At the r2SCAN+SOC level, Mg2RhAl2In (space group C2/m) (remark: doubtful: the cell and its end members may not have kept one structure) shows an alloy formation enthalpy from the R$\bar{3}$m parent compounds Mg$_2$RhAl$_3$ and Mg$_2$RhIn$_3$ of 24.45 meV atom⁻¹.